Calculated properties

With r2SCAN+rVV10, we obtain for Sn3Te2S2 (C2/m) a nearest-neighbour bond length d(Sn–S) of 2.64 Å and a nearest-neighbour bond length d(Sn–Te) of 3.00 Å.